DFT results

r2SCAN+rVV10 gives BaSr₂PbCl₈ in Pmmm a 5p-projected electron count per Ba site in the occupied bands of 6.0, a mean energy of the filled barium 5p states measured from the valence band edge of -10.45 eV, a 6s-projected electron count per Pb site in the occupied bands of 2.0, a mean energy of the filled lead 6s states measured from the valence band edge of -5.59 eV, a 6p-projected electron count per Pb site in the occupied bands of 1.2 and a 3p-projected electron count per Cl site in the occupied bands of 5.7.
r2SCAN+rVV10 predicts that KAgTeCl6 in P312 has a 5p-projected electron count per Te site in the occupied bands of 2.6, a 3p-projected electron count per Cl site in the occupied bands of 5.5 and a mean energy of the filled chlorine 3p states measured from the valence band edge of -2.49 eV.
r²SCAN predicts that BaPd2Zn2 in I4/mmm has a 5p-projected electron count per Ba site in the occupied bands of 6.0, a centre of gravity of the occupied Ba 5p states with respect to the Fermi energy of -13.70 eV, a 4d-projected electron count per Pd site in the occupied bands of 9.6, a centre of gravity of the occupied Pd 4d states with respect to the Fermi energy of -2.98 eV, a 3d-projected electron count per Zn site in the occupied bands of 10 and a centre of gravity of the occupied Zn 3d states with respect to the Fermi energy of -7.35 eV.
r2SCAN+rVV10 predicts that RbLiBaCl₄ in P2₁/m has a 4p-projected electron count per Rb site in the occupied bands of 6.0, a mean energy of the filled rubidium 4p states measured from the valence band edge of -8.61 eV, a 5p-projected electron count per Ba site in the occupied bands of 6.0, a mean energy of the filled barium 5p states measured from the valence band edge of -10.72 eV, a 3p-projected electron count per Cl site in the occupied bands of 5.8 and a mean energy of the filled chlorine 3p states measured from the valence band edge of -1.18 eV.
r²SCAN predicts that CaMgCu₂Ga₂ in P3̄m1 has a 3d-projected electron count per Cu site in the occupied bands of 9.7, a centre of gravity of the occupied Cu 3d states with respect to the Fermi energy of -3.39 eV, a 4s-projected electron count per Ga site in the occupied bands of 1.5, a centre of gravity of the occupied Ga 4s states with respect to the Fermi energy of -6.41 eV, a 4p-projected electron count per Ga site in the occupied bands of 3.1 and a centre of gravity of the occupied Ga 4p states with respect to the Fermi energy of -2.51 eV.
r²SCAN predicts that Pd8AlGe2 in Immm has a 4d-projected electron count per Pd site in the occupied bands of 9.3, a centre of gravity of the occupied Pd 4d states with respect to the Fermi energy of -3.06 eV, a 3p-projected electron count per Al site in the occupied bands of 1.9, a centre of gravity of the occupied Al 3p states with respect to the Fermi energy of -3.98 eV, a 4s-projected electron count per Ge site in the occupied bands of 1.4 and a centre of gravity of the occupied Ge 4s states with respect to the Fermi energy of -9.32 eV.
r²SCAN gives Ba5Pb3Cl in C2/m a 3p-projected electron count per Cl site in the occupied bands of 5.8 and a centre of gravity of the occupied Cl 3p states with respect to the Fermi energy of -5.97 eV.
r2SCAN+rVV10 predicts that ordered CaBr₀.₅Cl₁.₅ in C2/m has a 4p-projected electron count per Br site in the occupied bands of 5.7, a mean energy of the filled bromine 4p states measured from the valence band edge of -0.79 eV, a 3p-projected electron count per Cl site in the occupied bands of 5.8 and a mean energy of the filled chlorine 3p states measured from the valence band edge of -1.63 eV.
r²SCAN gives MnRuSn₄ in I4/mcm a 5p-projected electron count per Sn site in the occupied bands of 2.6 and a centre of gravity of the occupied Sn 5p states with respect to the Fermi energy of -3.88 eV.
r2SCAN+U predicts that NaFe3O5 in Pnnm has a 3d-projected electron count per Fe site in the occupied bands of 5.7, a mean energy of the filled iron 3d states measured from the valence band edge of -6.22 eV, a 2p-projected electron count per O site in the occupied bands of 5.2 and a mean energy of the filled oxygen 2p states measured from the valence band edge of -3.46 eV.
r²SCAN gives InTc₃O₁₂ in R3c a 5s-projected electron count per In site in the occupied bands of 0.4, a mean energy of the filled indium 5s states measured from the valence band edge of -5.41 eV, a 5p-projected electron count per In site in the occupied bands of 0.6, a mean energy of the filled indium 5p states measured from the valence band edge of -3.74 eV, a 4d-projected electron count per Tc site in the occupied bands of 4.2 and a mean energy of the filled technetium 4d states measured from the valence band edge of -3.90 eV.
r2SCAN+rVV10 gives Sr(ClO₄)₂·4H₂O in P1̄ a 1s-projected electron count per H site in the occupied bands of 0.3, a mean energy of the filled hydrogen 1s states measured from the valence band edge of -6.13 eV, a 3p-projected electron count per Cl site in the occupied bands of 1.4, a mean energy of the filled chlorine 3p states measured from the valence band edge of -7.17 eV, a 2p-projected electron count per O site in the occupied bands of 4.8 and a mean energy of the filled oxygen 2p states measured from the valence band edge of -2.72 eV.
r²SCAN predicts that Ba₂Au₆GaSi in Fm3̄m has a 5p-projected electron count per Ba site in the occupied bands of 6.0, a centre of gravity of the occupied Ba 5p states with respect to the Fermi energy of -14.17 eV, a 5d-projected electron count per Au site in the occupied bands of 9.8, a centre of gravity of the occupied Au 5d states with respect to the Fermi energy of -4.66 eV, a 4s-projected electron count per Ga site in the occupied bands of 1.3 and a centre of gravity of the occupied Ga 4s states with respect to the Fermi energy of -7.40 eV.
r2SCAN+rVV10 gives Fr2KNbTe4 in I-42m a 5p-projected electron count per Te site in the occupied bands of 4.7 and a mean energy of the filled tellurium 5p states measured from the valence band edge of -1.17 eV.
r²SCAN gives CaPd₂Ga₂ in P4/nmm a 4d-projected electron count per Pd site in the occupied bands of 9.3, a centre of gravity of the occupied Pd 4d states with respect to the Fermi energy of -3.57 eV, a 4s-projected electron count per Ga site in the occupied bands of 1.3, a centre of gravity of the occupied Ga 4s states with respect to the Fermi energy of -6.55 eV, a 4p-projected electron count per Ga site in the occupied bands of 2.3 and a centre of gravity of the occupied Ga 4p states with respect to the Fermi energy of -2.95 eV.
r2SCAN+rVV10 gives CsPrZnTe₃ in Cmcm a 5p-projected electron count per Cs site in the occupied bands of 6.0, a mean energy of the filled cesium 5p states measured from the valence band edge of -8.39 eV, a 5d-projected electron count per Pr site in the occupied bands of 2.0, a 3d-projected electron count per Zn site in the occupied bands of 10, a mean energy of the filled zinc 3d states measured from the valence band edge of -6.83 eV and a 5s-projected electron count per Te site in the occupied bands of 1.8.
r2SCAN+rVV10 predicts that C₁₄H₁₀N₂O₂ in P1̄ has a 2p-projected electron count per C site in the occupied bands of 2.6, a mean energy of the filled carbon 2p states measured from the valence band edge of -5.73 eV, a 1s-projected electron count per H site in the occupied bands of 0.7, a mean energy of the filled hydrogen 1s states measured from the valence band edge of -6.17 eV, a 2p-projected electron count per O site in the occupied bands of 4.2 and a mean energy of the filled oxygen 2p states measured from the valence band edge of -4.84 eV.
r²SCAN gives G-phase Zr₆Co₇Al₁₆ a 4d-projected electron count per Zr site in the occupied bands of 3.2, a centre of gravity of the occupied Zr 4d states with respect to the Fermi energy of -2.00 eV, a 3d-projected electron count per Co site in the occupied bands of 8.0, a centre of gravity of the occupied Co 3d states with respect to the Fermi energy of -1.94 eV, a 3p-projected electron count per Al site in the occupied bands of 2.3 and a centre of gravity of the occupied Al 3p states with respect to the Fermi energy of -3.67 eV.
r²SCAN gives Zr₂RhGe₂ in C2/m a 4d-projected electron count per Zr site in the occupied bands of 3.0, a centre of gravity of the occupied Zr 4d states with respect to the Fermi energy of -2.25 eV, a 4d-projected electron count per Rh site in the occupied bands of 8.4, a centre of gravity of the occupied Rh 4d states with respect to the Fermi energy of -3.07 eV, a 4s-projected electron count per Ge site in the occupied bands of 1.3 and a centre of gravity of the occupied Ge 4s states with respect to the Fermi energy of -9.49 eV.
r²SCAN gives MgRh₃Ga₂ in P6/mmm a 4d-projected electron count per Rh site in the occupied bands of 8.4, a centre of gravity of the occupied Rh 4d states with respect to the Fermi energy of -2.18 eV, a 4s-projected electron count per Ga site in the occupied bands of 1.2, a centre of gravity of the occupied Ga 4s states with respect to the Fermi energy of -6.88 eV, a 4p-projected electron count per Ga site in the occupied bands of 2.2 and a centre of gravity of the occupied Ga 4p states with respect to the Fermi energy of -3.43 eV.
r2SCAN+rVV10 predicts that IrSF in R3m has a 5d-projected electron count per Ir site in the occupied bands of 7.5, a mean energy of the filled iridium 5d states measured from the valence band edge of -2.83 eV, a 3p-projected electron count per S site in the occupied bands of 4.0, a mean energy of the filled sulfur 3p states measured from the valence band edge of -4.94 eV, a 2p-projected electron count per F site in the occupied bands of 5.6 and a mean energy of the filled fluorine 2p states measured from the valence band edge of -5.73 eV.
r2SCAN+rVV10 gives Bi₂Nb₃Se₆ in P6₃/mcm a 6s-projected electron count per Bi site in the occupied bands of 1.9, a centre of gravity of the occupied Bi 6s states with respect to the Fermi energy of -10.84 eV, a 6p-projected electron count per Bi site in the occupied bands of 2.8, a centre of gravity of the occupied Bi 6p states with respect to the Fermi energy of -2.60 eV, a 4d-projected electron count per Nb site in the occupied bands of 4.2 and a centre of gravity of the occupied Nb 4d states with respect to the Fermi energy of -2.63 eV.
r2SCAN+rVV10 gives C₁₀H₁₁NO₃S in P1̄ a 2p-projected electron count per N site in the occupied bands of 3.9, a mean energy of the filled nitrogen 2p states measured from the valence band edge of -3.16 eV, a 3p-projected electron count per S site in the occupied bands of 1.7 and a mean energy of the filled sulfur 3p states measured from the valence band edge of -6.97 eV.
r2SCAN+U predicts that BaTi₂Nb₂O₆ in P4/mmm has a 5p-projected electron count per Ba site in the occupied bands of 5.9, a centre of gravity of the occupied Ba 5p states with respect to the Fermi energy of -12.97 eV, a 3d-projected electron count per Ti site in the occupied bands of 2.2, a centre of gravity of the occupied Ti 3d states with respect to the Fermi energy of -3.86 eV, a 4d-projected electron count per Nb site in the occupied bands of 3.6 and a centre of gravity of the occupied Nb 4d states with respect to the Fermi energy of -3.04 eV.